{"compound": "HF₂⁻-mediated Ti–O bond scission in the TiO₂ model cluster Ti(OH)₃-OTi(OH)₃ in water", "system": "no explicit water beyond the model, etchant concentration 1 mol·L⁻¹, initial binding of the new group at the metal", "method": "r2SCAN-D4/SMD//B3LYP-D4", "remark": "this method missed its lab check; includes the metal's uptake of water; the metal may hold too few waters; with so few waters the separated reactants lie too high, so the etchant seems too reactive; forms with a further bridge, which can be much lower, were left out", "Gibbs energy of the product complex relative to the separated reactants (25 °C) [kJ/mol]": -38.2}
{"compound": "F⁻-mediated splitting of TaO(OH)₂-OTaO(OH)₂ (Ta₂O₅ model cluster) at its Ta–O bond under aqueous conditions", "system": "with 6 extra explicit water molecules and 1 M etchant, route where the new group first attaches to the metal", "method": "LC-ωPBE-D3(BJ)/SMD//B3LYP-D4", "remark": "this method missed its lab check; includes the metal's uptake of water; the metal may hold too few waters; forms with a further bridge, which can be much lower, were left out", "Gibbs energy of the product complex relative to the separated reactants (25 °C) [kJ/mol]": -108.8}
{"compound": "the aqueous cleavage of the Si-O bond of SiF3-OTi(OH)3 (a cluster model of a silicate of Ti) by acid hydrolysis with H3O⁺", "system": "3 further explicit waters, etchant at 1 mol/L, associative path", "method": "PBE0-D3(BJ)/SMD//B3LYP-D4", "remark": "this method missed its lab check; includes the metal's uptake of water; the metal may hold too few waters; forms with a further bridge, which can be much lower, were left out", "Gibbs energy of the product complex relative to the separated reactants (25 °C) [kJ/mol]": 24.7}
{"compound": "Si–P bond cleavage of the SiH₂(OH)–PH₂ cluster (P-doped Si model) by NH₂O⁻ in water", "system": "associative attack at 1 molar etchant, with 3 more water molecules included explicitly", "method": "r2SCAN-D4/SMD//B3LYP-D4", "remark": "this method missed its lab check", "Gibbs energy of the product complex relative to the separated reactants (25 °C) [kJ/mol]": -73.9}
{"compound": "aqueous cleavage of the Si-O bond of SiF3-OAl(OH)3⁻ (a cluster model of a silicate of Al) by acid hydrolysis with H3O⁺", "system": "associative attack at 1 molar etchant, with 3 more water molecules included explicitly", "method": "r2SCAN-D4/SMD//B3LYP-D4", "remark": "this method missed its lab check; includes the metal's uptake of water; the metal may hold too few waters; forms with a further bridge, which can be much lower, were left out", "Gibbs energy of the product complex relative to the separated reactants (25 °C) [kJ/mol]": 1.8}
{"compound": "SiGe etching by aqueous HF₂⁻ plus NH₄⁺ (cluster Si(OH)₃-GeH₃, Si-Ge bond broken)", "system": "explicit solvation by 3 extra waters, 1 molar etchant in preassociated form, associative channel", "method": "LC-ωPBE-D3(BJ)/SMD//B3LYP-D4", "remark": "this method missed its lab check", "Gibbs energy of the product complex relative to the separated reactants (25 °C) [kJ/mol]": -81.8}
{"compound": "H₂F₃⁻ attack on Si(OH)₂F-OH in aqueous solution with Si–O bond cleavage", "system": "associative attack at 1 molar etchant, with 3 more water molecules included explicitly", "method": "PBE0-D3(BJ)/SMD//B3LYP-D4", "remark": "this method missed its lab check", "Gibbs energy of the product complex relative to the separated reactants (25 °C) [kJ/mol]": -13.8}
{"compound": "reaction Si(OH)₃-OGa(OH)₂(H₂O) + HF (aqueous Si–O cleavage, Ga silicate cluster model)", "system": "associative attack at 1 molar etchant, with 3 more water molecules included explicitly", "method": "ωB97M-V/C-PCM//B3LYP-D4", "remark": "this method missed its lab check; includes the metal's uptake of water; the metal may hold too few waters; forms with a further bridge, which can be much lower, were left out", "Gibbs energy of the product complex relative to the separated reactants (25 °C) [kJ/mol]": -14.7}
{"compound": "F⁻-mediated splitting of WO₂(OH)-OWO₂OH (WO₃ model cluster) at its W–O bond under aqueous conditions", "system": "with 4 extra explicit water molecules and 1 M etchant, route where the new group first attaches to the metal", "method": "PBE0-D3(BJ)/SMD//B3LYP-D4", "remark": "this method missed its lab check; includes the metal's uptake of water; the metal may hold too few waters; forms with a further bridge, which can be much lower, were left out", "Gibbs energy of the product complex relative to the separated reactants (25 °C) [kJ/mol]": -57.8}
{"compound": "In-As bond-breaking step in wet etching of InAs (modeled by the In(OH)₂(H₂O)-AsH₂ cluster) by liquid water", "system": "hydrolysis route, +1 explicit H2O, neat water", "method": "ωB97M-V/SMD//B3LYP-D4", "remark": "this method missed its lab check; a structure keeps a stray imaginary mode; includes the metal's uptake of water; the metal may hold too few waters", "Gibbs energy of the product complex relative to the separated reactants (25 °C) [kJ/mol]": 51.9}
{"compound": "rupture of the Si–N linkage of SiF₃–N(SiH₃)₂ (a molecular model of silicon nitride) on reaction with the F⁻ ion in water", "system": "associative attack at 1 molar etchant, with 2 more water molecules included explicitly", "method": "PBE0-D3(BJ)/SMD//B3LYP-D4", "remark": "this method missed its lab check", "Gibbs energy of the product complex relative to the separated reactants (25 °C) [kJ/mol]": -61.8}
{"compound": "splitting of the silicon–oxygen bond in Si(OH)F₂-OH by the joint action of H₃PO₄ and the H₃O⁺ cation in water", "system": "explicit solvation by 3 extra waters, 1 molar etchant in preassociated form, associative channel", "method": "LC-ωPBE-D3(BJ)/SMD//B3LYP-D4", "remark": "this method missed its lab check", "Gibbs energy of the product complex relative to the separated reactants (25 °C) [kJ/mol]": 30.7}
{"compound": "aqueous wet-etch step in which two HF together break the Si-O bond of the SiO₂ model Si(OSiH₃)(OH)F-OSiH₃", "system": "explicit solvation by 3 extra waters, 1 molar etchant in preassociated form, associative channel", "method": "LC-ωPBE-D3(BJ)/SMD//B3LYP-D4", "remark": "this method missed its lab check", "Gibbs energy of the product complex relative to the separated reactants (25 °C) [kJ/mol]": 19.1}
{"compound": "OH⁻-mediated Sc–N bond scission in the ScN model cluster Sc(OH)₂(H₂O)-NHSc(OH)₂(H₂O) in water", "system": "with 3 extra water molecules treated explicitly, 1 mol L⁻¹ etchant, via hydrolysis", "method": "PBE0-D3(BJ)/SMD//B3LYP-D4", "remark": "this method missed its lab check; includes the metal's uptake of water; the metal may hold too few waters; forms with a further bridge, which can be much lower, were left out", "Gibbs energy of the product complex relative to the separated reactants (25 °C) [kJ/mol]": -124.6}